DFT results

monoclinic V3Ca2O8 (space group C2/m, No. 12), biaxial ε_∥ = -1.5%, (001) plane; hybrid DFT (HSE06); longest Ca bond length in the first coordination shell 2.390 Å; ε_⊥ (normal to the (001) plane) 1.354 %
monoclinic TaCa3O6 (space group C2/m, No. 12), biaxial ε_∥ = +1.5%, (100) plane; DFT (r2SCAN); longest Ca bond length in the first coordination shell 2.414 Å; ε_⊥ (normal to the (100) plane) -1.542 %
orthorhombic Ag2Au6CaSr3 (space group F222, No. 22), at 2 GPa; DFT (r2SCAN); longest Ca bond length in the first coordination shell 3.305 Å; volumetric strain -3.591 %
BaCaTi2O6 (space group Amm2), -1.5% biaxial strain in the (010) plane; DFT (r2SCAN); longest Ca bond length in the first coordination shell 2.825 Å; ε_⊥ (normal to the (010) plane) 0.789 %
monoclinic Mg4CaSrO6 (space group C2/m, No. 12), biaxial ε_∥ = +1%, (001) plane; hybrid DFT (HSE06); longest Ca bond length in the first coordination shell 2.658 Å; ε_⊥ (normal to the (001) plane) -0.540 %
orthorhombic ScCa3NSb2 (space group Immm, No. 71), +0.5% axial strain in the [010] direction; hybrid DFT (HSE06); longest Ca bond length in the first coordination shell 2.575 Å; ⟨ε_⊥⟩ -0.075 %
monoclinic AgScCa2S4 (space group P2/m, No. 10), +2.4% axial strain in the [100] direction; hybrid DFT (HSE06); longest Ca bond length in the first coordination shell 2.958 Å; ⟨ε_⊥⟩ -0.633 %
orthorhombic Ca2CuO3 (dicalcium cuprate) (space group Immm, No. 71), at 5 GPa; DFT (r2SCAN); longest Ca bond length in the first coordination shell 2.462 Å; volumetric strain -3.773 %